At the scalar-relativistic r2SCAN level, an isolated pair of neutral Ca and Cu atoms (lowest electronic state found, the interaction energy over the bare nuclei's repulsion) (remark: not checked against measurements) shows a screening function φ(1.1 Å) of 0.00597, a screening function φ(1.2 Å) of 0.00408, a screening function φ(1.3 Å) of 0.00275, a screening function φ(1.4 Å) of 0.00184, a screening function φ(1.5 Å) of 0.00122 and a screening function φ(1.6 Å) of 0.000779.
At the HISS level, regular Hf–O bond near the interface between amorphous InGaZn4O7 and amorphous HfO2 on top of it (1.7 Å into the amorphous HfO2 from interface 2, total charge 0, reaction: among the atoms of Hf-O + HF, a step that breaks In-F, Zn-F, Hf-O, Hf-O and O-H and forms Zn-O, O-H, Hf-F and Hf-F) (remark: one path at one site in one model; a more direct path may be much lower; not checked against measurements) shows an ETS − EIS of 2.23 eV and an activation energy for the reverse reaction, Ea,r of 1.18 eV.
At the r2SCAN+rVV10 level, pseudomorphic Cu on Mo(100) shows a lattice misfit of the film to the substrate, relative to the film's own fcc (100) (positive = film under tensile strain) of 24.8 % and an equi-biaxial in-plane strain referenced to volume-matched bcc (100) (positive = tensile) of 11.2 %.
At the DFT-HSE06 level, N substituting for O (N(O)) in ordered Hf0.5Zr0.5O2 [P21] (chemically ordered alloy, host site 2a with 2 Zr/1 Hf/1 O coordination, d_avg = 2.21 Å) (remark: a charge may not be stable; the host's gap may be too narrow; not checked against measurements) shows a transition level ε(3+/2+) measured from the VBM of 1.71 eV, a transition level ε(3+/2+) measured down from the CBM of 4.03 eV, a transition level ε(2+/+) measured from the VBM of 1.75 eV, a transition level ε(2+/+) measured down from the CBM of 3.99 eV, a transition level ε(+/0) measured from the VBM of 1.92 eV and a transition level ε(+/0) measured down from the CBM of 3.83 eV.
At the rev-vdW-DF2 level, the reaction CH3CH(CH3)CH3* → CH3CH(CH2)CH3* + H* on Al-terminated θ-CuAl2(001) shows a C-H bond length in the transition state (breaking bond) of 1.54 Å, an absolute value of the transition-state imaginary frequency, frozen slab of 1345 cm-1, a net charge on the adsorbate at the saddle point (Bader partitioning) of -0.91 e and an E_ZPE(TS) − E_ZPE(IS) of -0.16 eV.
At the r2SCAN on HSE06 geometries level, a C–C defect pair (C(i)–C(Si)) in elemental silicon (charge -1, spin 1/2, about C2v symmetry, nucleus: C with 1 C at 1.44 Å and 2 Si at 1.89 Å, part of the defect and with the most spin) (remark: in a test radical the isotropic part was over 25% off the all-electron value) shows a ¹³C isotropic hyperfine parameter a_iso of 119 MHz and a dipolar ¹³C hyperfine coupling constant T (A∥ = a_iso + 2T) of 55.9 MHz.
At the DFT-r2SCAN level, an In atom (bonded to 5 O; 3.22 Å from the defect) at interstitial H (charge -1; as H on metal; nearest metals Zn at 1.6 Å, Zn at 2.0 Å, Ga at 2.5 Å, In at 3.2 Å and In at 3.2 Å) in amorphous 4:2:3 indium-gallium-zinc oxide (remark: such values missed their lab check, which had only other elements; a learned potential made the glass; usually not the lowest form at this charge) shows a ¹¹⁵In C_Q of -133 MHz and a η (EFG) of 0.58.
At the r2SCAN ΔSCF level, the O atom (of those within 4 Å) whose 1s level changes most at an O vacancy (charge 0) in a-In-Ga-O (cation ratio In:Ga = 3:1) (remark: not checked against measurements; a learned potential made the glass; some sites may ionize in a larger cell; some sites aren't minima in HSE06; some sites include a lasting rearrangement of the glass) shows an average O 1s binding energy shift of 14 sites with respect to the O average in the defect-free film of -0.21 eV, a ΔBE(O 1s) relative to the O mean in the defect-free film (min of 14 sites) of -1.50 eV, a highest of 14 site-resolved oxygen 1s binding-energy shifts, with the oxygen mean in the defect-free film taken as zero of 0.22 eV, a 1σ spread of the O 1s core-level binding-energy shift over 14 sites of 0.44 eV, a chemical shift of the O 1s binding energy with respect to its average in the defect-free film, averaged over the 5 O atoms bound to 2 In and 1 Ga of -0.20 eV and an avg. ΔBE(O 1s) (4 sites bonded to 3 In, vs. mean O BE of the defect-free film) of -0.54 eV.
At the DFT-HSE06 level, a C dangling bond (three Si back bonds) near the interface of SiO2 with the polar faces of 4H-SiC (0.8 Å into the 4H-SiC from interface 2, the C face, (000-1), of 4H-SiC against SiO2, total charge 0, reaction: C• + H2O → C-OH + H) (remark: one path at one site in one model; the released atom ends up bonded, not free; an end point may not be fully relaxed; the path dips below its start; not checked against measurements) shows an ETS − EIS of 2.97 eV and a total-energy change from initial to final state of 2.10 eV.
According to DFT-PBEsol, polar orthorhombic (Pca21) ZrO2 with Ti on 12.5% of the cation sites ((111) film at 0% biaxial strain, one quasi-random Zr28Ti4O64 cell) (remark: not checked against measurements) has an a of 5.247 Å, a lattice constant b of 4.999 Å and a c-axis lattice parameter of 5.041 Å.
According to ωB97X-D3(BJ), gaseous SiPhCl3⁺ (doublet, cation of: trichloro(phenyl)silane) has a Si–C interatomic distance (central atom to ligand) of 1.886 Å, a Si–Cl interatomic distance (central atom to ligand) of 2.004 Å, a θ_min(C–Si–Cl) of 106 degrees, a maximum C-Si-Cl angle of 109 degrees, a minimum Cl-Si-Cl angle of 111 degrees and a ∠(Cl–Si–Cl)_max of 112 degrees.
At the transition-state theory with Eckart tunneling on PBE0-D3(BJ)//ωB97X-D3(BJ) level, the gas-phase ligand exchange Rh(acac)3 + BH3 → RhH(acac)2 + BH2OC(CH3)(CHC(CH3)(O)) (acac: acetylacetonate) (remark: not checked against measurements; overstated, as the saddle lies below the reactants) shows a common logarithm of the high-pressure limiting rate coefficient in cm³ molecule⁻¹ s⁻¹ at 100 °C of -14.0, a common logarithm of the high-pressure limiting rate coefficient in cm³ molecule⁻¹ s⁻¹ at 200 °C of -13.8, a common logarithm of the high-pressure limiting rate coefficient in cm³ molecule⁻¹ s⁻¹ at 300 °C of -13.7 and a common logarithm of the high-pressure limiting rate coefficient in cm³ molecule⁻¹ s⁻¹ at 400 °C of -13.6.
According to ωB97M-V/C-PCM//B3LYP-D4, the reaction of OH⁻ with GeH(GeH3)2-H (a germanium cluster model) in water that breaks the Ge–H bond (explicit solvation by 2 further H2O, 1 mol dm⁻³ etchant, by an associative mechanism) (remark: this method missed its lab check; the change with temperature is unreliable; rough, as its top isn't a saddle; ωB97M-V's barriers for Ge and SiGe are far above those from measured etch rates) has a log10 of the Eyring rate constant per bond (s⁻¹) at 80 °C and 1 M etchant of -4.9.
At the DFT-PBEsol level, off-center H on Si's site in tantalum disilicide [P6222] (remark: not checked against measurements) shows a formation energy above that of the most favorable H site, at the Ta-rich extreme where the formation energy of a native defect falls to zero of 0.06 eV, a formation energy above that of the most favorable H site, at the Si-rich extreme where the formation energy of a native defect falls to zero of 2.65 eV and a formation energy above that of the most favorable H site, for chemical potentials at the middle of their allowed range of 1.10 eV.
According to optB88-vdW//r2SCAN+rVV10, the reaction Ru(CO)3(tmm·H)* + H2 → RuH(CO)3(tmm·H)* + H* (with that H on an atom that held the fragment, and then RuC7H8O3 leaves to the gas) on a-TiO2 (4.1 OH/nm²) after the reaction O-H* + Ru(tmm)(CO)3 → O-Ru(CO)3(tmm·H)* (slab cell with a surface area of 1.46 nm²) (remark: not checked against measurements; one patch of a glass that a learned potential made) has a reaction energy to the adsorbed products, relative to the separated reactants of -0.27 eV, an E(separated products) − E(separated reactants) of 0.77 eV and a by-product desorption energy of 1.04 eV.
At the DFT-r2SCAN level, Mg on Ga's site at the perfect basal screw dislocation in gallium mononitride [P63mc] (Burgers vector 1/3⟨11-20⟩, line along ⟨11-20⟩, core structure: shuffle set, in the middle of a six-membered ring, one defect per 12.7 Å of line) (remark: not checked against measurements) shows a (0/-1) transition level above the bulk valence band maximum for the defect at the dislocation core of 0.31 eV.
At the r2SCAN+rVV10//rev-vdW-DF2 level, the reaction Rh(acac)* → Rh(CH3C(O)CC(CH3)O)* + H* on Al/Rh-terminated RhAl(110) (acac: acetylacetonate) (remark: this method puts whole depositions too far uphill) shows a ΔE_rxn (species adsorbed separately) of 0.05 eV.
At the LDA on r2SCAN+rVV10 geometries level, a free-standing ZrO2 slab (parent phase: polar orthorhombic Pca21, orientation: (111), cation layers: 3) (polarization along c, fluorine substituted for oxygen 2:1 on both surfaces, 4 O replaced per surface per 46 Å² cell) (remark: not checked against measurements; it may have no barrier to the lower form; only metastable) shows a difference in vacuum energy level, positively poled face minus negatively poled face of -0.47 eV.
According to rev-vdW-DF2, iodine adatom layer on the silicon-terminated Mo5Si3(110) surface (lateral cell area: 1.01 nm²) has a work function at a coverage of 4.0 per nm² of 4.87 eV, an average Bader charge per adsorbate at a coverage of 4.0 nm⁻² of -0.34 e, a work function at a coverage of 5.0 per nm² of 4.96 eV, an average Bader charge per adsorbate at a coverage of 5.0 nm⁻² of -0.34 e, a work function at a coverage of 6.0 per nm² of 5.03 eV and an average Bader charge per adsorbate at a coverage of 6.0 nm⁻² of -0.33 e.
According to r2SCAN on PBEsol geometries, randomly placed interstitial O atoms in elemental rhodium [Fm-3m] (concentration of 12.0 per 100 host sites) has a N(EF) of 1.2 states/(eV atom).
According to RPBE, a regular Ga-O bond near the interface of amorphous Al2O3 on β-Ga2O3(-201) (1.8 Å into the β-Ga2O3 from interface 1, total charge 0, reaction: Ga-O + H2 → Ga-H + H-O) (remark: one path at one site in one model; an end point may not be fully relaxed; the products have a lower arrangement; not checked against measurements) has an energy of the reaction-path end point relative to the neutral site and H2 at infinite separation of 3.66 eV.
According to r2SCAN+rVV10, Fe-doped wurtzite AlN with Fe on 16.7% of cation sites (zero stress, single Al40Fe8N48 SQS, monodomain state) (remark: this method missed its lab check; an electronic state is unsure) has a piezoelectric charge constant d33 of 5.4 pm/V, a piezoelectric charge constant d31 of -2.3 pm/V, a piezoelectric charge constant d15 of -2.4 pm/V and an effective thin-film piezoelectric constant d33,f, clamped in plane, along c of 3.90 pm/V.
According to B2GP-PLYP-D3(BJ)//ωB97X-D3(BJ), the gas-phase dissociative ionization e⁻ + Al(OAc) → Al⁺ + OAc + 2 e⁻ (remark: not checked against measurements) has a thermochemical onset at 0 K of 11.19 eV.
At the r2SCAN+rVV10 level, the reaction Hf(NMe2)4 → Hf(NMe2)3* + NMe2* (Hf(NMe2)4 = tetrakis(dimethylamido)hafnium) at a full inhibitor layer of benzenethiol (bound by PhSH → C6H5* + S* + ½ H2; 2.0 per nm²) on clean W(110) (slab cell with a surface area of 1.48 nm²) (remark: not checked against measurements; the inhibitors move aside, over an unknown barrier) shows a transition-state energy referenced to the reactants at infinite separation of 0.26 eV, an activation barrier relative to the adsorbed state of 1.27 eV, a ΔETS, inhibited minus uninhibited surface, each at its best site of 3.85 eV and a reaction energy to the adsorbed products, relative to the separated reactants of -0.90 eV.
According to r2SCAN+rVV10, a surface N atom (bonded to H and Si, and to Si of the adsorbate; accepting an H bond from N, donating an H bond to N; 0.1 Å above the adsorbate-free surface's top heavy atom) beside the adsorbed product of the step N-H* + SiMe2(NMe2)2 → N-SiMe(NMe2)2* + CH4 on (0001) face of beta-Si3N4 bearing 6.0 NH2 and 6.0 NH species per square nanometre (at a coverage of 0.67/nm²) (remark: the product may have lower forms) has a length of the N–H bond of 1.02 Å, a length of the N–Si bond of 1.74 Å, a r(N_surf–Si_ads) of 1.72 Å, a H···A contact length of the accepted hydrogen bond (D = N) of 2.36 Å and a H···N distance of the donated hydrogen bond of 1.99 Å.
At the ωB97M-V//ωB97X-D3(BJ) level, the gas-phase reaction e + Ga(NCO)3 → NCO⁺ + Ga(NCO)2 + 2e (remark: not checked against measurements) shows a thermochemical onset at 0 K of 15.86 eV.
According to binary-encounter-Bethe (BEB) theory on Hartree-Fock orbitals with an ωB97M-V threshold, gaseous HtBu-amd (name: N,N'-di-tert-butylacetamidine) (remark: not checked against measurements) has an electron-impact ionization rate constant (Maxwellian EEDF, Te = 2 eV) of 7e-16 m³/s, an electron-impact ionization rate constant (Maxwellian EEDF, Te = 3 eV) of 5.2e-15 m³/s, an electron-impact ionization rate constant (Maxwellian EEDF, Te = 5 eV) of 3.5e-14 m³/s and an electron-impact ionization rate constant (Maxwellian EEDF, Te = 10 eV) of 1.9e-13 m³/s.
According to r2SCAN + harmonic transition-state theory, interstitial C (C(i)) diffusion in platinum [Fm-3m] (remark: this method missed its lab check on diffusivities; run without spin, though r2SCAN would give the crystal moments) has a log10 of the diffusion coefficient in m²/s at 100 °C of -21.7, a log10 of the diffusion coefficient in m²/s at 400 °C of -14.8, a log10 of the diffusion coefficient in m²/s at 800 °C of -11.6, an effective activation energy of diffusivity, −kB d(ln D)/d(1/T), at 400 °C of 1.15 eV and a log₁₀ of the diffusivity prefactor in m²/s at 400 °C of -6.2.
According to harmonic transition-state theory on rev-vdW-DF2, the reaction Ru(C6H6)(chd)* → Ru(cyclo[CH2CHCHCHCHCH])(C6H6)* + H* on Ru(0001) precovered with 1.3 chd per nm² (1.59 nm² cell, chd: 1,3-cyclohexadiene) (remark: this method missed its lab check on clean surfaces' barriers; the search may have missed a lower arrangement of the layer; may be too fast, as any rise to the separated fragments isn't counted) has a log₁₀ of the forward rate constant kf (s⁻¹) at 200 °C of 3.7, a log₁₀ of the forward rate constant kf (s⁻¹) at 300 °C of 5.3 and a log₁₀ of the forward rate constant kf (s⁻¹) at 400 °C of 6.5.
According to RPBE, a Si dangling bond (backed by three Si, a centre of the Pb family) near the interface of SiO2/Si(001) (model 2) (1.2 Å into the Si from interface 2, total charge 0, reaction: Si-H + H2O → Si-OH + H2) (remark: one path at one site in one model; a route with other bond changes is lower; not checked against measurements) has an ETS − [E(neutral passivated site) + E(H2O, gas)] of 2.79 eV.
At the DFT-r2SCAN level, an In atom (neighbours O at 2.04, 2.06, 2.14, 2.15 and 2.41 Å; nearest metal In at 3.07 Å; 5.38 Å from the defect) at an O vacancy (charge +1; the missing O was bonded to 4 In; nearest metals In at 2.0 Å, In at 2.3 Å, In at 2.4 Å, In at 2.8 Å and Zn at 3.7 Å) in a-In-Zn-O (cation ratio In:Zn = 2:1) (remark: not checked against measurements; a learned potential made the glass; the structure isn't a minimum in HSE06; it may ionize in a larger cell; this method's Ga and In couplings were 30 to 70% too small in two measured radicals; the isotropic part lacks core polarization; this form is never the stable one in HSE06) shows an A_iso(¹¹⁵In) of 84.3 MHz, a weakest principal hyperfine coupling to the indium-115 nucleus of 82.3 MHz, a middle eigenvalue of the In-115 hyperfine matrix (ordered by magnitude) of 82.5 MHz and a ¹¹⁵In hyperfine coupling tensor principal component (largest in magnitude) of 88.2 MHz.
According to ωB97M-V/SMD//B3LYP-D4, the aqueous oxidation of the Ge-Si bond of Ge(SiH3)(OH)2-SiH3 (a cluster model of SiGe) by HOCl (3 further explicit waters, etchant at 1 mol/L, an alternative to the lowest path found, multistep oxidation) (remark: this method missed its lab check; ωB97M-V's barriers for Ge and SiGe are far above those from measured etch rates) has an effective activation Gibbs energy at 25 °C (maximum rise above the lowest preceding minimum, reactants included) of 70.6 kJ mol⁻¹.